We ran r2SCAN+SOC on HgCd2SSe2 (#156) and found that its electron effective mass is 0.05 electron masses.